Computed values

With mBEEF, we obtain for a silicon atom occupying an antimony lattice site (site 1 of 3) in In₂Al₂PSb₃ (Pm) (1 of 12 replaced) (remark: doubtful: it includes the strain energy of another functional's geometry) a substitution energy of 0.8 eV.
Calculations on a mercury atom occupying a cadmium lattice site in stannite Cu₂CdSnS₄ (I-42m) (1 of 4 replaced) with MACE-MPA-0+D3(BJ) (machine-learned potential) yield a substitution energy of 0.9 eV.
Calculations on a germanium atom occupying a tin lattice site (site 4 of 4) in SrMg₂Sn₄ (P-1) (1 of 16 replaced) with r2SCAN meta-GGA yield a substitution energy of 0.1 eV.
Calculations on a strontium atom occupying a calcium lattice site (site 1 of 3) in breyite (CaSiO₃) (P-1) (1 of 6 replaced) with HSE06 hybrid DFT yield a substitution energy of 0.2 eV.
Calculations on an iodine atom occupying a sulfur lattice site (site 2 of 3) in Pb₆S₅Se (P-3m1) (1 of 15 replaced) with AM05 (remark: doubtful: it includes the strain energy of another functional's geometry) yield a substitution energy of 0.7 eV.
Calculations on Al substituting for Ge (site 1 of 3) in Sr2PdNi3Ge4 (C222) (1 in 12) with DFT (PBEsol) yield a substitution energy of 0.1 eV.
With HSE06 hybrid DFT, we obtain for I substituting for Te (site 2 of 4) in Sb6S2Te7 (C2/m) (1 in 21) (remark: doubtful: the cells may differ in a second way, such as a distortion that only some of them made, so their differences needn't come from the stated change) a substitution energy of 0.2 eV.
With r2SCAN+rVV10, we obtain for a vanadium atom occupying a manganese lattice site in Mn₂Co₅Ni (I4/mmm) (1 of 8 replaced) (remark: doubtful) a substitution energy of -0.2 eV.
With r2SCAN meta-GGA, we obtain for Mg substituting for Au in KAuSe (Cmcm) (1 in 8) (remark: doubtful: a missing or small moment may come from starting with too little spin, or none) a substitution energy of 0.1 eV.
With r2SCAN+rVV10, we obtain for a magnesium atom occupying a tungsten lattice site in Ba₃W₂O₉ (R-3c) (1 of 4 replaced) a substitution energy of 9.1 eV.
Calculations on Ag substituting for Pt (next to 11 Fe and 1 Mn) in MnFe8Pt3 (P2/m) (1 in 6) with MACE-MPA-0 (machine-learned potential) (remark: not the ground state) yield a substitution energy of 1.7 eV.
With r2SCAN meta-GGA, we obtain for a germanium atom occupying an aluminum lattice site in AgCd₂AlS₄ (I-42m) (1 of 4 replaced) a substitution energy of 3.4 eV.
With DFT-LDA, we obtain for an arsenic atom occupying a sulfur lattice site (site 2 of 5) in W₂MoS₅Te (P3m1) (1 of 20 replaced) (remark: doubtful: it includes the strain energy of another functional's geometry) a substitution energy of 1.9 eV.
With DFT (PBEsol), we obtain for a germanium atom occupying an aluminum lattice site in YAlC (Cmcm) (1 of 12 replaced) (remark: doubtful) a substitution energy of 0.5 eV.
Calculations on an aluminum atom occupying a gallium lattice site (5-fold site) in Y₃Au₇Ga₄ (P-1) (1 of 8 replaced) with r2SCAN meta-GGA yield a substitution energy of -0.3 eV.
With DFT-LDA, we obtain for Bi substituting for Sn in PtCuZn3Sn2 (P63/mmc) (1 in 12) (remark: doubtful: it includes the strain energy of another functional's geometry) a substitution energy of 0.9 eV.